Calculated properties

| Crystal | Space group | Case | Method | DOS within ~0.2 eV of EF [states/eV per atom] |
|---|---|---|---|---|
| Ta3Mo | Pmma | (100) surface, 11.5 Å film | r2SCAN+SOC | 1.063 |
| Ba1 Ca1 Ga1 (101) surface | #129 | 8.6 Å film | vdW-DF3-opt2 | 1.598 |